cubic InAs (space group F-43m), Gd_In defect, zero net charge | r2SCAN meta-GGA | displacement of Gd from the lattice site 0.00 Å
W (space group Im-3m), randomly placed Zn atoms on W sites, 6.0 per 100 lattice sites, atoms at rest, averaged over directions | PBEsol + Kubo-Greenwood (remark: spin-orbit coupling, which is left out, would probably raise it) | residual resistivity 48.6 μΩ cm | residual resistivity per defect concentration 8.1 μΩ cm per % of sites
V_O–La complex (2 La in place of 2 Hf adjacent to the vacancy) near the HfO₂/SiO₂ interface (both amorphous), a-HfO₂ side of interface 1, d = 2.7 Å | HISS (remark: one site in one model; the glass itself may hold the carrier; includes a wider rearrangement of the stack; the same calculation in HSE06 missed its lab check) | transition level above valence band of amorphous HfO2 (0/-1) 5.62 eV | transition level above valence band of amorphous HfO2 (-1/-2) 6.08 eV
gaseous IrH(PF3)3, name: hydridotris(trifluorophosphine)iridium | binary-encounter-Bethe (BEB) theory on G0W0 levels//ωB97X-D3(BJ) (remark: not checked against measurements) | total electron-impact ionization cross section at 10 eV 0.242 Å² | total electron-impact ionization cross section at 12 eV 1.09 Å² | total electron-impact ionization cross section at 15 eV 2.68 Å² | total electron-impact ionization cross section at 20 eV 6.10 Å² | total electron-impact ionization cross section at 30 eV 13.4 Å² | total electron-impact ionization cross section at 50 eV 20.8 Å²